Calculations on γ-MoC (space group P-6m2) with DFT (PBEsol) yield a product of λ and the phonons' mean square energy of 554 meV² and a logarithmic mean energy of the phonons that couple of 45.6 meV. With DFT (PBEsol), we obtain for Au5Cd (space group R32) a product of λ and the phonons' mean square energy of 25 meV² and a logarithmic mean energy of the phonons that couple of 8.5 meV. With DFT (PBEsol), we obtain for HfTc2Sb (space group Fm-3m) a product of λ and the phonons' mean square energy of 68 meV² and a logarithmic mean energy of the phonons that couple of 17.8 meV. Calculations on Sc2IrIn (space group P4/mmm) with DFT (PBEsol) yield a product of λ and the phonons' mean square energy of 116 meV² and a logarithmic mean energy of the phonons that couple of 14.1 meV. With DFT (PBEsol), we obtain for Ca2GaSn (space group Amm2) a product of λ and the phonons' mean square energy of 46 meV² and a logarithmic mean energy of the phonons that couple of 12.4 meV. With DFT (PBEsol), we obtain for SrCu4Ag (space group Cmmm) a product of λ and the phonons' mean square energy of 61 meV² and a logarithmic mean energy of the phonons that couple of 13.0 meV. With DFT (PBEsol), we obtain for SrAl2Si2 (space group P-3m1) a product of λ and the phonons' mean square energy of 158 meV² and a logarithmic mean energy of the phonons that couple of 20.3 meV. With DFT (r2SCAN), we obtain for Li2AuGa2 (space group R-3m) a product of λ and the phonons' mean square energy of 158 meV² and a logarithmic mean energy of the phonons that couple in r2SCAN of 13.9 meV. Calculations on LaPdP (space group P6_3/mmc) with DFT (PBEsol) yield a product of λ and the phonons' mean square energy of 65 meV², a logarithmic mean energy of the phonons that couple of 13.9 meV and a thermodynamic critical field at 0 K of 0 mT. With DFT (PBEsol), we obtain for PdAu2 (space group Cmcm) a product of λ and the phonons' mean square energy of 17 meV² and a logarithmic mean energy of the phonons that couple of 12.3 meV. With DFT (PBEsol), we obtain for D019 Ti3Al a product of λ and the phonons' mean square energy of 125 meV² and a logarithmic mean energy of the phonons that couple of 21.9 meV. Calculations on La2NCl (space group R-3m) with DFT (PBEsol) yield a product of λ and the phonons' mean square energy of 77 meV² and a logarithmic mean energy of the phonons that couple of 16.3 meV. With DFT (PBEsol), we obtain for Mg3Pt2Hg (space group P4/mmm) a product of λ and the phonons' mean square energy of 63 meV² and a logarithmic mean energy of the phonons that couple of 9.6 meV. Calculations on AuCu3-type YbIn3 with DFT (PBEsol) yield a product of λ and the phonons' mean square energy of 27 meV² and a logarithmic mean energy of the phonons that couple of 9.9 meV. With DFT (PBEsol), we obtain for SrIrP (space group P2_13) a product of λ and the phonons' mean square energy of 157 meV² and a logarithmic mean energy of the phonons that couple of 16.6 meV. Calculations on Hf2S (space group P6_3/mmc) with DFT (PBEsol) yield a product of λ and the phonons' mean square energy of 120 meV² and a logarithmic mean energy of the phonons that couple of 14.9 meV. With DFT (PBEsol), we obtain for ZrTa2NbB4 (space group Pmm2) a product of λ and the phonons' mean square energy of 482 meV² and a logarithmic mean energy of the phonons that couple of 32.9 meV. Calculations on anti-CdI2-type Ag2F with DFT (PBEsol) yield a product of λ and the phonons' mean square energy of 91 meV² and a logarithmic mean energy of the phonons that couple of 13.6 meV. With DFT (PBEsol), we obtain for NaAg2 (space group Fd-3m) a product of λ and the phonons' mean square energy of 28 meV² and a logarithmic mean energy of the phonons that couple of 9.9 meV. With DFT (PBEsol), we obtain for Rh3InSnSe2 (space group R-3m) a product of λ and the phonons' mean square energy of 61 meV² and a logarithmic mean energy of the phonons that couple of 10.1 meV. Calculations on rock salt LaSe with DFT (PBEsol) yield a product of λ and the phonons' mean square energy of 70 meV² and a logarithmic mean energy of the phonons that couple of 12.2 meV. With DFT (PBEsol), we obtain for ThSnPo (space group I4/mmm) a product of λ and the phonons' mean square energy of 20 meV², a logarithmic mean energy of the phonons that couple of 10.9 meV and a thermodynamic critical field at 0 K of 0 mT. Calculations on YAlC (space group Cmcm) with DFT (PBEsol) yield a product of λ and the phonons' mean square energy of 341 meV² and a logarithmic mean energy of the phonons that couple of 32.6 meV. With DFT (PBEsol), we obtain for Pd2PtAg (space group Cmmm) a product of λ and the phonons' mean square energy of 57 meV² and a logarithmic mean energy of the phonons that couple of 13.5 meV. Calculations on B1 ThSb with DFT (PBEsol) yield a product of λ and the phonons' mean square energy of 39 meV² and a logarithmic mean energy of the phonons that couple of 9.6 meV. Calculations on Th2PtSi3 (space group Imm2) with DFT (PBEsol) yield a product of λ and the phonons' mean square energy of 152 meV² and a logarithmic mean energy of the phonons that couple of 14.8 meV. Calculations on ThAu2Al2 (space group P4/nmm) with DFT (PBEsol) yield a product of λ and the phonons' mean square energy of 95 meV² and a logarithmic mean energy of the phonons that couple of 10.8 meV. Calculations on Li4Ba3Bi4 (space group Immm) with DFT (PBEsol) yield a product of λ and the phonons' mean square energy of 52 meV² and a logarithmic mean energy of the phonons that couple of 10.9 meV. Calculations on Heusler Cu2HfAl (space group Fm-3m) with DFT (PBEsol) yield a product of λ and the phonons' mean square energy of 91 meV² and a logarithmic mean energy of the phonons that couple of 12.1 meV. Calculations on HfTiGaC (space group P-3m1) with DFT (PBEsol) yield a product of λ and the phonons' mean square energy of 232 meV² and a logarithmic mean energy of the phonons that couple of 21.3 meV. Calculations on Ba2Pt (space group R-3m) with DFT (PBEsol) yield a product of λ and the phonons' mean square energy of 9 meV² and a logarithmic mean energy of the phonons that couple of 6.4 meV. Calculations on LiMgRhSn (space group F-43m) with DFT (PBEsol) yield a product of λ and the phonons' mean square energy of 130 meV², a logarithmic mean energy of the phonons that couple of 14.3 meV and a thermodynamic critical field at 0 K of 0 mT.